Q: What does HSE06 + SOC give for As substituting for Si in plane 2 (site 1, 4 Si neighbors) at the a-Ti0.50Si0.50/Si interface, sample 17?
A: The segregation energy ΔE_seg vs. bulk is -0.834 eV and the electron injection barrier shift is -0.193 eV.

Task: estimate the r²SCAN result for a Σ5 twist (100) grain boundary in Cu.
Answer: specific grain-boundary energy 0.827 J m⁻², excess volume V_ex 0.307 angstrom and resistance-area product 0.1591 fΩ m²

Q: What does HSE06 (CP2K, on relaxed structures, mesh: 1) give for Si hopping along O-Si⁴⁺-O at a Si(001)/SiO2 interface, model A (around 31: Si-O-Si 161° and 148°) at +0.7% strain?
A: The reaction energy of the hop is -0.819 eV and the E_m is 0.968 eV.

Task: estimate the CCSD(T) at the basis limit result for the insertion of AlCl into the H3Sn–Cl bond.
Answer: prereactive complex binding energy 20.92 kJ mol⁻¹, insertion barrier ΔE‡ 20.13 kJ mol⁻¹ and ΔE of reaction -174.33 kJ mol⁻¹

Task: estimate the HSE06 + SOC result for antimony replacing silicon at site 3 (surrounded by 1 Mo and 4 Si) in atomic plane 2 of sample 1 of an amorphous Mo0.33Si0.67 contact on silicon.
Answer: segregation energy ΔE_seg vs. bulk -0.857 eV and electron injection barrier shift 0.236 eV

Task: estimate the a tunnelling model on r²SCAN (VASP, relaxed, k points: 6) result for P substituting for Si in plane 5 (site 1, 4 Si neighbors) at the a-Ti0.50Si0.50/Si interface, sample 17.
Answer: log10 of the specific contact resistivity in Ω·cm² -9.53

Q: What does r²SCAN (VASP, relaxed) give for selenium incorporated on the silicon site surrounded by 1 Ni, 2 Ge and 2 Si (plane 2, site 4) in sample 4 of Si0.5Ge0.5 contacted with amorphous Ni0.50(Si,Ge)0.50?
A: The segregation energy ΔE_seg vs. bulk is -2.01 eV, the electron injection barrier shift is -0.350 eV and the dopant-induced volume change is 5.86 Å³.

Task: estimate the a tunnelling model on HSE06 + SOC result for S substituting for Ge in plane 3 at the interface of amorphous Ti0.62(Si,Ge)0.38 on Si0.5Ge0.5 (site 3, with 1 Ti, 1 Ge and 2 Si neighbors, sample 3).
Answer: log10 of the specific contact resistivity in Ω·cm² -9.27

Q: What does HSE06 (our DFT code) give for atomic oxygen on the Al monolayer supported on Mo/Ti(0001) at a strain of -4.5%?
A: The ΔE_ads(O, θ = 1/4 ML) is -4.08 eV, the adsorption energy E_ads of the O added between 1/4 and 1/2 ML is -4.34 eV, the adsorption energy E_ads of the O added between 1/2 and 1 ML is -5.05 eV and the ΔWF at 1/4 ML coverage is 0.01 eV.

Task: estimate the HSE06 (VASP, on a learned potential's structure) result for Ca migration in the +2 charge state along O-Si⁴⁺-O in a-SiO2 (model A, around site 111, Si-O-Si angles 150° and 136°).
Answer: defect formation energy E_form (atom referenced to its energy in c-Si, reference host in the same charge state) -14.2 eV and reaction energy of the hop 0.0607 eV

Task: estimate the a tunnelling model on r²SCAN (our DFT code, on VASP's structure) result for P for Si in the film (site 1, with 2 Ge and 2 Si as neighbours) at a contact of amorphous Ti0.50(Si,Ge)0.50 on Si0.5Ge0.5, sample 11.
Answer: log10 of the specific contact resistivity in Ω·cm² -8.96

Task: estimate the r²SCAN (our DFT code, on a learned potential's structure) result for a Σ17(410) grain boundary in Cu with S in hole 1 and its roomy atom taken out and its tight atom taken out.
Answer: resistance-area product 0.8552 fΩ m²

Task: estimate the r²SCAN (VASP, relaxed) result for Ga substituting for Ge in plane 1 at the interface of amorphous Ti0.33(Si,Ge)0.67 on Si0.5Ge0.5 (site 3, with 1 Ti, 2 Ge and 1 Si neighbors, sample 2).
Answer: segregation energy ΔE_seg vs. bulk -0.159 eV, electron injection barrier shift 0.140 eV and dopant-induced volume change -2.48 Å³

Task: estimate the PET-MAD (a learned potential) result for a (10-11) grain boundary in Ru with O in hole 2 and its tight atom taken out.
Answer: E_seg per defect -1.35 eV, specific grain-boundary energy -0.141 J m⁻² and excess volume V_ex 1.03 angstrom

Task: estimate the PET-MAD (a learned potential) result for a Σ5(310) grain boundary in copper with oxygen atoms occupying interstices 1, 2 and 3.
Answer: E_seg per defect -1.08 eV, specific grain-boundary energy -1.62 J m⁻² and excess volume V_ex 1.51 angstrom

Task: estimate the BEEF-vdW (Quantum ESPRESSO, free layers: 2, k points: 12, layers: 4) result for O* on strained Tc(0001) (ε = +3.6%).
Answer: ΔE_ads(O, θ = 1/4 ML) -3.71 eV, adsorption energy E_ads of the O added between 1/4 and 1/2 ML -3.40 eV, ΔWF at 1/4 ML coverage 0.24 eV and ν(O–surface) at 1/4 ML coverage 464 cm^-1

Task: estimate the PET-MAD (a learned potential) result for O hopping along O-Ge(for Si⁴⁺)-CH2(for O) in amorphous SiO2 with an oxygen vacancy (around 125: Si-O-Si 158° and 127°) at -1.0% strain.
Answer: reaction energy of the hop -3.09 eV and E_m 1.13 eV

Task: estimate the PET-MAD (a learned potential, unrelaxed) result for the Se impurity with 4 titanium and 6 silicon neighbours in a cavity of the amorphous Ti0.50Si0.50 overlayer contacting the Si substrate (site 1 of wide sample 1).
Answer: segregation energy ΔE_seg vs. bulk 4.18 eV

Q: What does PET-MAD (a learned potential) give for O* on strained Pt(111) (ε = -4.5%)?
A: The ΔE_ads(O, θ = 1/4 ML) is -1.73 eV, the adsorption energy E_ads of the O added between 1/4 and 1/2 ML is -0.681 eV, the adsorption energy E_ads of the O added between 1/2 and 1 ML is 0.759 eV and the ν(O–surface) at 1/4 ML coverage is 509 cm^-1.

Task: estimate the the mean of r²SCAN and BEEF-vdW result for O* on strained Au(111) (ε = +1.5%).
Answer: ΔE_ads(O, θ = 1/4 ML) -0.18 eV, adsorption energy E_ads of the O added between 1/4 and 1/2 ML 0.522 eV, adsorption energy E_ads of the O added between 1/2 and 1 ML 1.66 eV, ΔWF at 1/4 ML coverage 0.64 eV, ν(O–surface) at 1/4 ML coverage 353 cm^-1 and swap energy of the two topmost layers of the oxygen-covered surface 0.00 eV per atom

Q: What does PET-MAD (a learned potential) give for the Ru grain boundary on (11-21) with interstitial hole 1 occupied by P?
A: The E_seg per defect is -0.0309 eV, the specific grain-boundary energy is 0.657 J m⁻² and the excess volume V_ex is 0.811 angstrom.

Task: estimate the PET-MAD (a learned potential) result for a Σ13(320) Cu grain boundary with C at interstitial site 2, S at interstitial site 3 and substitutional C at the spacious site in a 2-fold supercell.
Answer: E_seg per defect -0.64 eV and excess volume V_ex 0.926 angstrom

Q: What does PET-MAD (a learned potential) give for a Σ17(334) grain boundary in W with B in hole 1, in a 2-fold cell?
A: The E_seg per defect is -2.69 eV, the specific grain-boundary energy is 1.58 J m⁻² and the excess volume V_ex is 0.344 angstrom.

Task: estimate the RPA (GPAW, cutoff ev: 380, free layers: 2, layers: 5) result for the O/Pt(1 ML)/Ir/Pt(111) system subjected to +0.5% strain.
Answer: ΔE_ads(O, θ = 1/4 ML) -1.21 eV, adsorption energy E_ads of the O added between 1/4 and 1/2 ML -0.642 eV and adsorption energy E_ads of the O added between 1/2 and 1 ML 0.256 eV